Simulation summary

Task: estimate the HSE06 on r2SCAN geometries result for hexagonal gallium nitride [P6_3mc] (wurtzite structure, in shear on (10-10) along [-12-10], other stresses relaxed) (remark: on a coarse k-mesh that may miss the band edges).
Answer: band-gap energy at the highest point of the r2SCAN stress–strain curve 2.34 eV